Computed values

| Compound | Space group | Case | Theory | Result |
|---|---|---|---|---|
| C5H6N2O4 | P-1 | +2% biaxial strain in the (010) plane | DD-RSH-CAM | computed direct band gap 7.719 eV |
| NaLi2AgI4 | Ama2 | - | r2SCAN meta-GGA | hole eff. mass (directional harmonic avg.) 0.868 m₀; ΔE vs. I-42m order -1.220 meV per atom |
| InAgSb | I4mm | - | RPA@r2SCAN | E_f 0.12 eV/atom |
| GeHgS2 | P3m1 | - | SCAN | E_f -0.18 eV/atom |